First-principles data

formula; case; functional; remark; magnetic moment within the departing fragment's atomic spheres (at 135.04 fs) [μB]; magnetic moment within the departing fragment's atomic spheres (at 165.04 fs) [μB]; magnetic moment within the departing fragment's atomic spheres (at 189.19 fs) [μB]; magnetic moment within the departing fragment's atomic spheres (at 221.09 fs) [μB]; magnetic moment within the departing fragment's atomic spheres (at 269.17 fs) [μB]
reconstructed OH-terminated amorphous Al2O3 after addition of HF at 5.4 per nm²; recoil ejection of AlF2 from the surface, kick along the outward normal to the group AlF2 as a whole, which has 2 Al-O and 1 Al-F bonds to the surface and whose Al lies 1.29 Å below the highest atom, 1.11 nm² cell at 0 K, one trajectory after a recoil of 10.2 eV, the departing fragment being the kicked atoms with any ligands that hung on them, less any that have broken away; r²SCAN molecular dynamics; "may be off, as the trajectory didn't conserve energy well; a learned potential made the glass"; 0.00; 0.00; 0.00; 0.00; 0.00